Calculated properties

According to HSE03, SrYZn2Ga2 (P-3m1) has a density of states within about 0.2 eV of the Fermi energy of 0.338 states/eV per atom.

At the r2SCAN meta-GGA level, Zr3Ir2Cu (Cmmm) (-1.5% [001] uniaxial strain) shows a density of states within about 0.2 eV of the Fermi energy of 0.592 states/eV per atom and an axial stress under uniaxial loading (tensile positive) of -2.377 GPa.

According to DFT (PBEsol), Ir3Pt4 (Imm2) (on the lattice of Ir3Co4) has a density of states within about 0.2 eV of the Fermi energy of 1.008 states/eV per atom.

According to r2SCAN+rVV10, MgTiZn (P4/nmm) (lattice parameters set to MgHfZn values) has a density of states within about 0.2 eV of the Fermi energy of 0.660 states/eV per atom.

At the DFT (PBEsol) level, Ta3Ir2PdGaAl2 (Amm2) shows a density of states within about 0.2 eV of the Fermi energy of 0.479 states/eV per atom.

According to HSE06 hybrid DFT, Ag2CuAu2 (I4mm) (remark: doubtful) has a density of states within about 0.2 eV of the Fermi energy of 0.201 states/eV per atom.

At the DFT (PBEsol) level, CaMnO2 (P4/mmm) (remark: not the ground state) shows a density of states within about 0.2 eV of the Fermi energy of 0.294 states/eV per atom, an average Fermi velocity of 2.555 10⁵ m/s, a spin polarization near E_F of -62.23 % and a maximum local spin moment of 3.027 μ_B.

According to HSE06 hybrid DFT, Pt5Ag (P-62m) has a density of states within about 0.2 eV of the Fermi energy of 1.205 states/eV per atom.